DFT results

Q: What does PBEsol give for neutral interstitial magnesium (Mg_{i}) in Mg3TiTa3N8 (magnesium titanium tantalum nitride) in No. 166 (30-site supercell)?
A: The electronic DOS in a window of about ±0.4 eV centered on the Fermi energy is 0.243 states/eV per atom.

Q: What does r²SCAN+SOC give for Ti3Nb3Ge2Si in No. 189?
A: The electronic DOS in a window of about ±0.2 eV centered on the Fermi energy is 0.710 states/eV per atom.

Task: estimate the r2SCAN result for a neutral Pb vacancy (next to 2 S, 3 Se and 1 Te) in Pb6S2Se3Te in P-1 (36-atom cell).
Answer: average outward relaxation of the first-neighbor shell around the defect 0.084 angstrom and largest displacement of a host atom 0.282 angstrom

Q: What does SCAN+rVV10 give for intermetallic Ba2IrPdIn4 in No. 38 (remark: doubtful: it includes the strain energy of another functional's geometry)?
A: The heat of formation is -0.61 eV/atom.

Q: What does r2SCAN give for CuNi2GeO6 in No. 146?
A: The magnetic moment per atom is 0.30 μB per atom.

Q: What does PET-MAD-S 1.6 (machine-learned potential) give for Ba2N2At in C2/c (remark: without LO-TO splitting)?
A: The highest Γ-point phonon frequency is 1327 1/cm.

Task: estimate the r2SCAN result for a (010)-oriented WMoGeSi3 surface in No. 63 (slab thickness = 11.9 Å).
Answer: E_surf 2.23 J m-2

Task: estimate the HSE06+D3 result for a 2D slab of bismuth selenobromide in No. 186 (2L) (remark: doubtful).
Answer: VBM depth below vacuum 7.02 eV

Task: estimate the SevenNet-l3i5 (machine-learned potential) result for neutral interstitial bromine (Br_{i}) in LiBrF4 in No. 82 (48-atom host supercell, chemical potentials taken from the elemental phases).
Answer: E_f 1.14 eV

Task: estimate the HSE06+D3(BJ) result for a cadmium substitutional on gallium (Cd_{Ga}) in GaS2 (gallium sulfide) in No. 2 (1 out of 12).
Answer: computed largest energy gap near the Fermi level 1.264 eV, computed HOMO-LUMO gap 0.758 eV, total magnetization of the cell 1 Bohr magnetons and largest local spin magnetic moment μ_spin 0.234 Bohr magnetons

Q: What does MACE-MPA-0 (machine-learned potential) give for a gallium substitutional on tin (Ga_{Sn}) in CaLa2CSn in No. 10 (1 out of 6)?
A: The substitution energy E_sub is 1.27 eV.

Q: What does PBEsol give for neutral interstitial tellurium (Te_{i}) in Li2PdTeO6 in No. 146 (40-atom host supercell, chemical potentials taken from the elemental phases)?
A: The E_f is 1.88 eV.

Task: estimate the HSE06 result for Mg7BeC16 (magnesium beryllium carbide) in No. 71 (middle pair).
Answer: unit-cell edge length a 9.924 angstrom, lattice constant b 10.74 angstrom, cell length c 11.14 angstrom and minimum Be–Be separation 4.962 angstrom

Task: estimate the PBEsol result for a palladium substitutional on rhodium (Pd_{Rh}) (site 2 of 3) in La2Rh4GaAs3 (lanthanum rhodium gallium arsenide) in No. 21 (1 out of 12).
Answer: electronic DOS in a window of about ±0.4 eV centered on the Fermi energy 0.645 states/eV per atom

Task: estimate the rMS-RPBEl result for Fe8Si (iron silicide) in No. 139 (remark: doubtful: it includes the strain energy of another functional's geometry).
Answer: heat of formation 0.07 eV/atom

Q: What does DD-r²SCANH give for a titanium substitutional on zirconium (Ti_{Zr}) in zirconium tetrafluoride in No. 141 (1 out of 8)?
A: The computed largest energy gap near the Fermi level is 8.847 eV and the computed HOMO-LUMO gap is 8.847 eV.

Q: What does MACE-MPA-0 (machine-learned potential) give for a neutral scandium vacancy (V_{Sc}) (site 2 of 3) in Sc4InBiO (scandium indium bismuth oxide) in No. 11 (28-atom host supercell, chemical potentials taken from the elemental phases)?
A: The E_f is 1.17 eV.

Task: estimate the r2SCAN result for the (100) facet of SrCoSi (strontium cobalt silicide) in No. 129 (slab thickness = 3.9 Å).
Answer: work function Φ 3.89 eV

Q: What does HISS give for a sulfur substitutional on oxygen (S_{O}) in Ba2UCoO6 (barium uranium cobalt oxide) in No. 225 (1 out of 24)?
A: The total magnetization of the cell is 10 Bohr magnetons and the largest local spin magnetic moment μ_spin is 2.601 Bohr magnetons.

Q: What does HSEsol give for a (111)-oriented niobium surface in No. 227 (slab thickness = 15.4 Å)?
A: The work function Φ is 4.22 eV.
Experiment gives Nb (bcc, Im-3m) a work function of 3.88 eV (single crystal, (111) face, thermionic emission).

Q: What does HSE06 give for F substituting for C in Ti3TaC in C2/m (1 in 6) (remark: doubtful: it relaxed to a cell whose proportions differ from the given one's by over 8%)?
A: The electronic DOS in a window of about ±0.4 eV centered on the Fermi energy is 0.608 states/eV per atom.

Task: estimate the HSE06 result for a silicon substitutional on arsenic (Si_{As}) in La2Pd2PAsO2 in No. 99 (1 out of 4).
Answer: electronic DOS in a window of about ±0.4 eV centered on the Fermi energy 0.277 states/eV per atom

Task: estimate the HSE06 result for a neutral O vacancy (next to 1 Hf and 2 Ti) in HfNbTi2O8 in C222 (36-atom cell, from the pure elements) (remark: doubtful: it includes the strain energy of another functional's geometry).
Answer: E_f 5.78 eV

Task: estimate the PET-MAD-S 1.6 (machine-learned potential) result for intermetallic Sc4Rh2Ga in No. 166.
Answer: heat of formation -0.79 eV/atom

Q: What does MS1 give for a 2D slab of HfZr2NbS8 (hafnium zirconium niobium sulfide) in No. 12 (1 monolayer)?
A: The electronic DOS in a window of about ±0.2 eV centered on the Fermi energy is 0.315 states/eV per atom.

Q: What does r2SCAN give for a (110)-oriented intermetallic Ag3Al7 surface in No. 12 (slab thickness = 11.5 Å)?
A: The mean distance to the closest neighbouring atom is 2.738 angstrom, the film thickness t from the outermost nuclear positions is 10.56 angstrom and the smallest interatomic separation is 2.691 angstrom.

Task: estimate the WC result for intermetallic LaAl2Sn2 in No. 69.
Answer: volume 24.5 Å³/atom

Task: estimate the HSE06 result for La substituting for Sr in SrMgSe2 in R-3m (1 in 7) (remark: doubtful).
Answer: total magnetization of the cell 0.250 Bohr magnetons and largest local spin magnetic moment μ_spin 0.064 Bohr magnetons

Q: What does revTPSS give for the (110) facet of Ba2Ta2O7 (barium tantalum oxide) in No. 12 (slab thickness = 18.6 Å)?
A: The computed smallest direct gap is 4.298 eV.

Q: What does HSE12 give for the (110) surface of BaCd2 in Imma (11.0 Å film)?
A: The computed bandgap is 0.00 eV.

Task: estimate the OFR2 result for Cu3AlGa2Te6 (copper aluminum gallium telluride) in No. 157 (remark: doubtful: it includes the strain energy of another functional's geometry).
Answer: alloy formation enthalpy from the P3m1 parent compounds CuGaTe2 and CuAlTe2 -0.360 meV atom⁻¹

Task: estimate the optPBE-vdW result for Sn2GeSe4 in No. 12.
Answer: volume 27.2 Å³/atom